Computed values

| Formula | Case | Functional | Remark | Result |
|---|---|---|---|---|
| (0001)-oriented hexagonal La₂O₃ with a hydroxylated surface carrying 10.0 OH sites per nm² | Ti atom (in C4H13N2OTi; bonded to O and 2 N, and to 2 O of the surface) of the adsorbed product of the step O-Ti(NMe2)3* + H2O → O-Ti(NMe2)2(OH)* + HNMe2 (earlier: Ti(NMe2)4 binds at O-H and loses NMe2 as HNMe2), θ = 0.83 nm⁻² | r2SCAN ΔSCF on r2SCAN+rVV10 geometries | not checked against measurements; one of several forms of this termination; the surface is metastable, as it has a lower form; the product may have lower forms; less sure for a transition metal in a compound | initial-state part of the Ti 2p3/2 shift (relative to Ti bonded to 4 N in gaseous Ti(NMe2)4) -0.04 eV |
| clean anatase TiO₂(101) surface | surface Ti atom (bonded to 5 O and H; 0.9 Å below the adsorbate-free surface's top heavy atom) beside intact adsorbed trisilylamine, θ = 0.86 nm⁻² | r2SCAN ΔSCF on r2SCAN+rVV10 geometries | its lab check passed, but had no case like this; at best metastable, as a reacted form is lower; less sure for a transition metal in a compound | Ti 2p3/2 initial-state shift vs. the substrate line -0.33 eV |